First-principles data

r2SCAN predicts that NaLaTcO$_{4}$ (Aem2) has a V/N of 13.3 A^3/atom.
r2SCAN gives MnNiRhSn (F$\bar{4}$3m) a V/N of 14.7 A^3/atom.